First-principles data

Task: estimate the r2SCAN meta-GGA result for Ge in Fd-3m (under a constant hydrostatic pressure of 4 GPa, in tension along [111], other stresses relaxed, stress and strain counted from the hydrostatic state).
Answer: bond length d of the most stretched Ge–Ge pair at a tensile strain of 0% 2.419 angstrom, bond length d of the most stretched Ge–Ge pair at a tensile strain of 1% 2.433 angstrom, bond length d of the most stretched Ge–Ge pair at a tensile strain of 2.5% 2.456 angstrom, bond length d of the most stretched Ge–Ge pair at a tensile strain of 5% 2.496 angstrom, bond length d of the most stretched Ge–Ge pair at a tensile strain of 7.5% 2.541 angstrom and bond length d of the most stretched Ge–Ge pair at a tensile strain of 10% 2.593 angstrom